Calculated properties

| crystal | symmetry | system | theory | q<sub>Bader</sub>(Be) [e] | Be magnetic moment [μ_B] | V<sub>rel</sub> [Å³] | nearest Be–Mo separation [angstrom] |
|---|---|---|---|---|---|---|---|
| Mo | Im-3m | Be on Mo's site | DFT-r2SCAN | 0.71 | 0 | -5.2 | 2.73 |